Ga$_{2}$AlP$_{3}$(11-20) slab in P3m1, no. 156, t$_{film}$ = 7.7 Å by DFT (LDA) -> surface energy σ 1.01 J/m2